amorphous MoO3 with 4.1 × 10¹⁴ OH/cm² (model of Mo native oxide), bis(ethylbenzene)molybdenum adsorbed, 1.46 nm² of surface per supercell
functional: r2SCAN+rVV10
remark: one patch of a glass that a learned potential made
Δμ per cell on adsorption (positive for positive end outward): 1.80 e Å
ZPE correction to the adsorption energy: 0.15 eV
entropy change on adsorption (harmonic approximation, 250 °C, 1 bar): -209 J/(mol K)

TiN(111):NH (one NH in each N site of the next layer to grow), (cyclopentadienyl)tris(dimethylamido)hafnium adsorbed, 0.93 nm² of surface per supercell
functional: r2SCAN+rVV10
Δμ per cell on adsorption (positive for positive end outward): 0.00 e Å
ΔΦ: 0.00 eV
ZPE correction to the adsorption energy: 0.04 eV
entropy change on adsorption (harmonic approximation, 250 °C, 1 bar): -218 J/(mol K)

disordered RuO2 layer on Ru(0001), with 3.8 OH per nm² (a model of ruthenium's native oxide), carrying the product of O-H* + MoO2Br2 → O-MoO2Br* + HBr, H2 adsorbed, 1.57 nm² of surface per supercell
functional: r2SCAN+rVV10
remark: one patch of a glass that a learned potential made
Δμ per cell on adsorption (positive for positive end outward): 0.02 e Å
ΔΦ: -0.02 eV
ZPE correction to the adsorption energy: 0.06 eV
entropy change on adsorption (harmonic approximation, 250 °C, 1 bar): -72 J/(mol K)

molybdenum (110) surface with an ordered (2×1) oxygen adlayer in three-fold hollows at half-monolayer coverage, MoO2Cl2 adsorbed, 1.12 nm² of surface per supercell
functional: r2SCAN+rVV10
remark: a bond of the adsorbed molecule is much longer than in the gas
Δμ per cell on adsorption (positive for positive end outward): -0.30 e Å
ΔΦ: 0.49 eV
ZPE correction to the adsorption energy: 0.01 eV
entropy change on adsorption (harmonic approximation, 250 °C, 1 bar): -196 J/(mol K)

bare cubic TaN(100), distorted, MoCl5 adsorbed, 1.54 nm² of surface per supercell
functional: r2SCAN+rVV10
remark: includes a rearrangement of the surface; the ideal slab's distortion is peculiar to this cell
Δμ per cell on adsorption (positive for positive end outward): -1.45 e Å
ΔΦ: 1.64 eV
ZPE correction to the adsorption energy: 0.04 eV
entropy change on adsorption (harmonic approximation, 250 °C, 1 bar): -220 J/(mol K)

chlorinated m-HfO2(-111) (2.3 terminal Cl/nm², 6.9 bridging Cl/nm²), (cyclopentadienyl)tris(dimethylamido)hafnium adsorbed, 1.31 nm² of surface per supercell
functional: r2SCAN+rVV10
remark: includes the strain of a crowded layer
Δμ per cell on adsorption (positive for positive end outward): 0.14 e Å
ZPE correction to the adsorption energy: 0.03 eV
entropy change on adsorption (harmonic approximation, 250 °C, 1 bar): -212 J/(mol K)

OH-terminated amorphous Al2O3 (7.2 OH nm⁻²), bis(acetylacetonato)dicarbonylruthenium adsorbed, 2.22 nm² of surface per supercell
functional: r2SCAN+rVV10
remark: one patch of a glass that a learned potential made; the slab has a lower form
Δμ per cell on adsorption (positive for positive end outward): 0.24 e Å
ZPE correction to the adsorption energy: 0.08 eV
entropy change on adsorption (harmonic approximation, 250 °C, 1 bar): -252 J/(mol K)

amorphous SiO2 with 4.1 OH per nm², carrying the product of O-H* + Mo(MeCp)(CO)2(NO) → O-Mo(CO)2(NO)* + MeCpH, H2 adsorbed, 1.45 nm² of surface per supercell
functional: r2SCAN+rVV10
remark: one patch of a glass that a learned potential made; the slab has a lower form
Δμ per cell on adsorption (positive for positive end outward): 0.12 e Å
ZPE correction to the adsorption energy: 0.14 eV
entropy change on adsorption (harmonic approximation, 250 °C, 1 bar): -112 J/(mol K)

bare W(110) slab, H2 adsorbed on a full inhibitor layer of CF3COOH (bound by CF3COOH → C2OF3* + O* + ½ H2; 3.4 per nm²), 1.48 nm² of surface per supercell
functional: r2SCAN+rVV10
Δμ per cell on adsorption (positive for positive end outward): 0.07 e Å
ΔΦ: -0.09 eV
ZPE correction to the adsorption energy: 0.13 eV
entropy change on adsorption (harmonic approximation, 250 °C, 1 bar): -122 J/(mol K)

bare Ru(0001) slab, H2 adsorbed on a full inhibitor layer of 1,3-dimethylimidazol-2-ylidene (bound by IMe → C5H7N2* + ½ H2; 3.8 per nm²), 1.57 nm² of surface per supercell
functional: r2SCAN+rVV10
Δμ per cell on adsorption (positive for positive end outward): 0.00 e Å
ΔΦ: 0.00 eV
ZPE correction to the adsorption energy: 0.04 eV
entropy change on adsorption (harmonic approximation, 250 °C, 1 bar): -63 J/(mol K)

OH-terminated amorphous InGaZnO4 (6.9 OH nm⁻²), methoxo(methyl)bis(methylcyclopentadienyl)hafnium adsorbed, 1.16 nm² of surface per supercell
functional: r2SCAN+rVV10
remark: one patch of a glass that a learned potential made; the slab has a lower form
Δμ per cell on adsorption (positive for positive end outward): 0.18 e Å
ZPE correction to the adsorption energy: 0.14 eV
entropy change on adsorption (harmonic approximation, 250 °C, 1 bar): -274 J/(mol K)

Si0.5Ge0.5(100)-(2×1) with the dangling bond of each dimer atom saturated by one Cl, PH3 adsorbed, 1.22 nm² of surface per supercell
functional: r2SCAN+rVV10
remark: one random arrangement of the alloy
Δμ per cell on adsorption (positive for positive end outward): 0.00 e Å
ZPE correction to the adsorption energy: 0.02 eV

silicon (100)-(2×1) surface in which every dimer carries one NH2 group and one hydrogen atom (NH2 always on the same side of the row), methoxo(methyl)bis(methylcyclopentadienyl)hafnium adsorbed, 1.18 nm² of surface per supercell
functional: r2SCAN+rVV10
remark: crowded by its periodic images
Δμ per cell on adsorption (positive for positive end outward): 0.22 e Å
ZPE correction to the adsorption energy: 0.05 eV
entropy change on adsorption (harmonic approximation, 250 °C, 1 bar): -222 J/(mol K)

bare Co(0001), bis(tert-butylimido)bis(dimethylamido)molybdenum adsorbed, 1.47 nm² cell
functional: r2SCAN+rVV10
Δμ per cell on adsorption (positive for positive end outward): 1.47 e Å
ΔΦ: -1.80 eV
ZPE correction to the adsorption energy: 0.03 eV
entropy change on adsorption (harmonic approximation, 250 °C, 1 bar): -293 J/(mol K)

wz-CoO(0001) with 5.7 bridging OH nm⁻², as a model of the native oxide on cobalt, trimethoxy(propyl)silane adsorbed, 1.40 nm² of surface per supercell
functional: r2SCAN+rVV10
remark: includes a rearrangement of the surface
Δμ per cell on adsorption (positive for positive end outward): -0.03 e Å
ZPE correction to the adsorption energy: 0.10 eV
entropy change on adsorption (harmonic approximation, 250 °C, 1 bar): -277 J/(mol K)

bare Cu(111) slab, H2 adsorbed on a full inhibitor layer of thiophene (bound by thiophene → C4H3S* + ½ H2; 4.7 per nm²), 1.48 nm² of surface per supercell
functional: r2SCAN+rVV10
Δμ per cell on adsorption (positive for positive end outward): -0.01 e Å
ΔΦ: 0.02 eV
ZPE correction to the adsorption energy: 0.04 eV
entropy change on adsorption (harmonic approximation, 250 °C, 1 bar): -62 J/(mol K)

Cu2O(100) with 5.6 bridging OH per nm² (a model of copper's native oxide), carrying the product of O-H* + Ru(EtCp)(dmpd) → O-Ru(EtCp)* + Hdmpd, H2 adsorbed, 1.43 nm² of surface per supercell
functional: r2SCAN+rVV10
remark: the precursor's own reaction is doubtful
Δμ per cell on adsorption (positive for positive end outward): 0.00 e Å
ZPE correction to the adsorption energy: 0.06 eV
entropy change on adsorption (harmonic approximation, 250 °C, 1 bar): -77 J/(mol K)

(0001) facet of hexagonal La2O3 bearing 10.0 hydroxyl (OH) groups per square nanometer, MoO2Cl2 adsorbed, 1.20 nm² of surface per supercell
functional: r2SCAN+rVV10
remark: includes a surface proton's move; the slab has a lower form; the surface has many forms, and lower ones may exist
Δμ per cell on adsorption (positive for positive end outward): -1.08 e Å
ZPE correction to the adsorption energy: 0.09 eV
entropy change on adsorption (harmonic approximation, 250 °C, 1 bar): -208 J/(mol K)

hydroxylated rutile SnO2(110) (4.7 terminal and 4.7 bridging OH per nm²), Mo(CO)6 adsorbed, 1.29 nm² of surface per supercell
functional: r2SCAN+rVV10
remark: sensitive to the slab's thickness
Δμ per cell on adsorption (positive for positive end outward): 0.03 e Å
ZPE correction to the adsorption energy: 0.01 eV
entropy change on adsorption (harmonic approximation, 250 °C, 1 bar): -166 J/(mol K)

(0001)-oriented wurtzite ZnO with a hydroxyl-terminated surface carrying 5.6 bridged OH groups/nm², tricarbonyl(trimethylenemethane)ruthenium adsorbed, 1.08 nm² of surface per supercell
functional: r2SCAN+rVV10
remark: a lower, reacted state exists; includes a rearrangement of the surface; the polar slab has an unscreened field
Δμ per cell on adsorption (positive for positive end outward): -0.25 e Å
ZPE correction to the adsorption energy: 0.02 eV

hydroxylated monoclinic ZrO2(-111), with 4.5 bridging OH per nm², carrying the product of O-H* + Ru(dmpd)2 → O-Ru(dmpd)* + Hdmpd, H2 adsorbed, 1.33 nm² of surface per supercell
functional: r2SCAN+rVV10
remark: includes a rearrangement of the surface; the precursor's own reaction is doubtful
Δμ per cell on adsorption (positive for positive end outward): 0.23 e Å
ZPE correction to the adsorption energy: 0.18 eV
entropy change on adsorption (harmonic approximation, 250 °C, 1 bar): -130 J/(mol K)

amorphous Ta2O5 with 4.7 OH per nm², carrying the product of O-H* + Ru(EtCp)(dmpd) → O-Ru(EtCp)* + Hdmpd, H2 adsorbed, 1.27 nm² cell
functional: r2SCAN+rVV10
remark: a bond of the adsorbed molecule is much longer than in the gas; one patch of a glass that a learned potential made; the precursor's own reaction is doubtful; the slab has a lower form
Δμ per cell on adsorption (positive for positive end outward): 0.04 e Å
ZPE correction to the adsorption energy: 0.14 eV
entropy change on adsorption (harmonic approximation, 250 °C, 1 bar): -125 J/(mol K)

β-Si3N4(0001) with 6.0 Cl and 6.0 NH per nm², tetrakis(ethylmethylamido)hafnium adsorbed, 1.50 nm² cell
functional: r2SCAN+rVV10
Δμ per cell on adsorption (positive for positive end outward): 0.04 e Å
ZPE correction to the adsorption energy: 0.02 eV
entropy change on adsorption (harmonic approximation, 250 °C, 1 bar): -205 J/(mol K)

pristine NiAl(110), tetrakis(tert-butoxo)hafnium adsorbed, 0.92 nm² of surface per supercell
functional: r2SCAN+rVV10
remark: crowded by its periodic images
Δμ per cell on adsorption (positive for positive end outward): 0.82 e Å
ΔΦ: -1.61 eV
ZPE correction to the adsorption energy: 0.13 eV
entropy change on adsorption (harmonic approximation, 250 °C, 1 bar): -313 J/(mol K)